ZnGe2O5 [#2] by revPBE0 → calculated energy band gap 4.84 eV
LiICl2 [#194] by PBEsol → mean atomic volume 26.4 Å³ per atom